First-principles data

We ran rev-vdW-DF2//r²SCAN+rVV10 on clean monoclinic ZrO2(001) substrate after AlCl3 adsorption (molecularly adsorbed at 0.93 per nm²) (remark: not checked against measurements; the surface is metastable, as it has a lower form; at best metastable, as a reacted form is lower in r2SCAN+rVV10) and found that its adsorption energy relative to ½ Al2Cl6 is -2.49 eV.
We ran HSE06 (partly with r²SCAN force constants) + T-matrix and Boltzmann transport on the point defect Mo_Ga in gallium phosphide GaP (defect conc. 1E20/cm3, q = +1, 2 unpaired e⁻, excl. free-carrier scattering) (remark: the same calculation in r2SCAN missed its lab check on dopants that give free carriers; the defect's scattering is probably a little low; leaves out scattering by the defect's spin or reorientation; from a small supercell, whose images affect the defect strongly) and found that its drop in κ_lat at room temperature is 43 % and its 1/κ_defective − 1/κ_pristine at room temperature is 6.5 m K/kW.
We ran RPBE on a single Cu adatom on Cu(100) with Al in a quarter of its top layer (remark: the same calculation in r2SCAN+rVV10 missed its lab check on metal adatoms; the added element's arrangement is assumed) and found that its adsorption energy relative to the free atom (negative = bound) is -2.616 eV.
When the reaction [C5H13O2Si]* + Ru(tmm)(CO)3 → [C5H13O2Si]Ru(tmm)(CO)2* + CO (Ru(tmm)(CO)3 = tricarbonyl(trimethylenemethane)ruthenium) at a full inhibitor layer of trimethoxy(propyl)silane (bound by Si(nPr)(OMe)3 + H* → SiC5H13O2* + CH4O; 1.6 per nm²), less one molecule per cell, on a-Ta2O5 with a surface OH coverage of 4.7 per nm² (1.27 nm² supercell, gas pressure 10 Pa) is calculated with transition-state theory on r²SCAN+rVV10 (remark: not checked against measurements; an unconfirmed saddle; one patch of a glass that a learned potential made; the slab has a lower form; with estimated vibrations), the base-10 logarithm of the Arrhenius A factor for reaction from the adsorbed precursor state in s⁻¹ at 250 °C is 12.8 and the log10(k/s⁻¹) from the adsorbed state at 250 °C is -6.4.
We ran ωB97M-V//ωB97X-D3(BJ) on gaseous NbF5(CO) (name: carbonylpentafluoroniobium) (remark: not checked against measurements) and found that its first adiabatic ionization energy (cation relaxes to a rearranged structure) is 11.85 eV, its EA_vert is 0.98 eV, its adiabatic EA is 2.09 eV and its VDE (anion) is 2.99 eV.
When an O atom (of a hydroxyl; neighbours Zn at 1.98 Å (which has 3 O), In at 2.21 Å (6 O), In at 2.23 Å (6 O); H at 1.015 Å; 1.01 Å from the defect) at an O vacancy holding two H (charge +2; as one H on metal and a hydroxyl; the missing O was bonded to 1 In, 1 Ga and 1 Zn; nearest metals Zn at 1.7 Å, Ga at 2.0 Å, In at 2.8 Å, Zn at 3.3 Å and Zn at 3.3 Å) in amorphous In-Ga-Zn oxide (In:Ga:Zn = 5:1:6) is calculated with DFT-r2SCAN (remark: such values missed their lab check; a learned potential made the glass), the ¹⁷O quadrupole coupling C_Q (eQV_zz/h) is -3.77 MHz and the η (EFG) is 0.46.
We ran r²SCAN-D4//ωB97X-D3(BJ) on the gas-phase dissociative electron attachment e⁻ + SnH3(iPr) → SnH2(iPr)⁻ + H (remark: not checked against measurements) and found that its minimum energy thermochemically required for the reaction at 0 K is 1.33 eV.
When a surface Zn atom (bonded to 4 O; 1.2 Å below the adsorbate-free surface's top heavy atom; one of 2 alike) beside the adsorbed product of the step OH* + aniline → NHPh* + H2O on hydroxylated wurtzite ZnO(0001), with 5.6 bridging OH per nm² (coverage 0.92 per nm²) is calculated with HSE06 ΔSCF on r²SCAN+rVV10 geometries (remark: the slab has an unscreened polarization field; the slab's own field lowers the top's lines by roughly 0.2 eV against the substrate's; the product may have lower forms), the Zn 2p3/2 binding energy shift relative to the substrate peak is 0.35 eV.
We ran DFT-r2SCAN on a single Ru interstitial in amorphous SiO2 containing one OH group for every six Si atoms (+1 charge state, average over supercells) (remark: not checked against measurements; the glass is a bond-switching model; an electronic state is unsure) and found that its overall barrier to travel 10 Å from the most stable position is 1.42 eV.
We ran DD-r²SCAN on the point defect Se_N in beta-Si3N4 (N site with 3 Si ligands, mean bond length 1.74 Å, net spin moment 0 μB when the charge is +1 and 1 μB when it is 0, metastable geometry at charge 0) (remark: one charge is never the lowest (negative U); such values missed their lab check) and found that its lattice relaxation energy in charge state +1, starting from the relaxed structure of charge state 0 is 1.85 eV, its HR factor, q = +1, starting at the q = 0 geometry is 31, its effective phonon energy at charge +1, +1/0 configuration coordinate is 57 meV, its effective phonon energy at charge 0, +1/0 configuration coordinate is 57 meV and its PL FWHM (0 K, hole capture, initial charge 0) is 0.82 eV.
When the reaction of Ni(CH2CHCH2)2(g) with Si2H6(g) to give NiSi2(s), 2 CH3CHCH2(g) and 2 H2(g) is calculated with RPBE//rev-vdW-DF2 (remark: this method missed its lab check, putting depositions too far uphill), the reaction energy (electronic) is -2.76 eV, the free energy change of the reaction at 200 °C, 1 bar of each gas is -3.82 eV, the free energy change of the reaction at 300 °C, 1 bar of each gas is -4.06 eV and the free energy change of the reaction at 400 °C, 1 bar of each gas is -4.30 eV.
We ran rev-vdW-DF2//r²SCAN+rVV10 on the reaction GaCl(g) + H* → GaHCl* (insertion in a surface bond) at a surface Ga atom on H-terminated GaN(0001) (H on 3 of every 4 surface atoms, 1.05 nm² slab cell) (remark: not checked against measurements) and found that its ΔE_ads before reaction (negative if bound) is -1.60 eV and its energy of reaction, from isolated reactants to product is -1.38 eV.